First-principles data

According to r²SCAN, AlZn2NaSeS3 in Cm, no. 8 has a shear modulus (Hill average) of 21.55 GPa, a Young's modulus (Hill average) of 57.75 GPa, a highest zone-centre vibration of the computed cell of 438.8 cm⁻¹, a Poisson's ratio (Hill average) of 0.340, a longitudinal speed of sound in a polycrystal of 5.118 km/s and a transverse speed of sound in a polycrystal of 2.522 km/s.
At the SevenNet-l3i5 (machine-learned potential) level, Fe4Sc2SiGeC2 in Amm2, no. 38 shows a volume of 13 Å³ per atom.
According to HSE, neutral cadmium on the zinc site (site 6 of 7) in Zn7CdS6Se2 in P3m1, no. 156 (calculated in a cell of 48 atoms) has a calculated widest gap near the Fermi level of 2.381 eV and a calculated gap between filled and empty levels of 2.381 eV.
At the r²SCAN level, Al substituting for Zn (site 3 of 6) in Zn6SeTe5 in Cm (1 in 18) shows a lattice constant a of 15.86 Å, a lattice constant b of 4.304 Å, a lattice constant c of 10.16 Å, a mean distance from the doped site to its 4 nearest neighbours of 2.602 Å and a change in volume per atom of 1.030 %.
According to SCAN+rVV10, a silver-for-lithium substitution in Nb4LaLi3O12 in Im-3, no. 204 (substitution level 1/6) has a density of states within about 0.4 eV of the Fermi level of 0.198 states/eV per atom.
At the PBE0 level, a silver-for-nickel substitution (site 2 of 3) in Ni5Ba6O15 in R32, no. 155 (substitution level 1/5) (remark: doubtful) shows a calculated widest gap near the Fermi level of 2.504 eV.
According to r²SCAN+rVV10+SOC, the (11-20) surface of CaAuAs in P-6m2 (6.5 Å film) (remark: doubtful) has a work function of 3.9 eV.
According to HSE06+D3(BJ), PdTe4 in Pmna, no. 53 has a density of states within about 0.4 eV of the Fermi level of 0.380 states/eV per atom.
According to HSEsol, a (001) slab of In2NiCa in Cmcm, no. 63 (film thickness 3.8 Å) has a calculated band gap of 0.0 eV.
According to GGA-PBEsol, a (100) slab of ScYTe in P4/nmm, no. 129 (film thickness 10.5 Å) has a surface energy of 1.0 J/m².
At the HSE level, a neutral vacant nickel site (8-fold site) in Ni3Si4 in P-1, no. 2 (Ni-rich environment, 35 atoms per supercell) (remark: doubtful: it includes the strain energy of another functional's geometry) shows a defect formation energy of 2.4 eV.
At the r²SCAN level, a neutral vacant aluminum site (8-fold site) in Al4CuCoTi2 in R-3m, no. 166 (calculated in a cell of 32 atoms) shows a density of states within about 0.4 eV of the Fermi level of 0.544 states/eV per atom, a spin polarisation near the Fermi level of 30.27 %, a net spin moment of the cell of 7.639 μB and a largest spin moment on one atom of 1.161 μB.
According to GGA-PBEsol, a mercury-for-aluminum substitution in delafossite AlCuO2 in R-3m, no. 166 (substitution level 1/7) has a net spin moment of the cell of 1 μB and a largest spin moment on one atom of 0.104 μB.
According to HSE, the (101) surface of Sc5Pd4Al in P4/mmm (9.7 Å film) has a density of states within about 0.2 eV of the Fermi level of 0.522 states/eV per atom.
According to vdW-DF-cx, a (001) slab of BiIrO4 in P2_1/c, no. 14 (film thickness 11.0 Å) (remark: doubtful: it includes the strain energy of another functional's geometry) has a surface energy of 1.0 J/m².
Experiment gives FeCo (Pm-3m) an ordered moment of 2.9 μB (for Fe). According to BLYP, B2 FeCo has a density of states within about 0.4 eV of the Fermi level of 0.925 states/eV per atom, a spin polarisation near the Fermi level of -68.32 % and a largest spin moment on one atom of 2.644 μB.
At the r²SCAN level, a neutral vacant potassium site in K2TeBr4I2 in I4/m, no. 87 (calculated in a cell of 36 atoms) shows a mean outward shift of the defect site's first shell of neighbours of 0.063 Å and a largest shift of a host atom of 0.102 Å.
According to SevenNet-l3i5+D3(BJ) (machine-learned potential), a 2D sheet of ZrSiTe in P4/nmm, no. 129 (1 ML) has a cleavage energy of 0.9 J/m².
According to LDA, Ge4Sn2STe5 in Cm, no. 8 (remark: doubtful: the cells may differ in a second way, such as a distortion that only some of them made, so their differences needn't come from the stated change) has a mean electron mass of 0.21 electron masses.
According to GAM, ZnHg2CdS4 in P3m1, no. 156 has a hole mass (harmonic mean over directions) of 0.277 m_e.
At the PET-MAD-S 1.6 (machine-learned potential) level, W2VSi6 in I4/mmm, no. 139 shows a bulk modulus of 202 GPa.
According to r²SCAN, Zr substituting for Ti in Ti3NbN4 in Pm-3m (1 in 12) has a lattice constant a of 4.310 Å, a mean distance from the doped site to its 6 nearest neighbours of 2.211 Å and a change in volume per atom of 1.770 %.
At the MACE-MPA-0 (machine-learned potential) level, the (11-20) surface of YScSb2 in P-3m1 (12.6 Å film) shows a surface energy of 0.9 J/m².
According to MACE-MPA-0 (machine-learned potential), a neutral Cu vacancy in CuI2O6 in P21/m (36-atom cell, from the pure elements) (remark: doubtful: it includes the strain energy of another functional's geometry) has a defect formation energy of 2.4 eV.